Simulation summary

[PBEsol] tetragonal ZrTiSn (P4/nmm): density of states N(E) averaged over approximately EF ± 0.2 eV = 0.942 states/eV per atom, GH = 38.27 GPa, Young's modulus (Voigt–Reuss–Hill average) = 103.6 GPa, elastic tensor component C11 = 131.9 GPa, elastic tensor component C12 = 118.1 GPa, elastic tensor component C13 = 89.93 GPa
[rev-vdW-DF2] (010) monoclinic La2PtSn2 surface (C2/m), 7.0-Å-thick slab: density of states N(E) averaged over approximately EF ± 0.2 eV = 0.807 states/eV per atom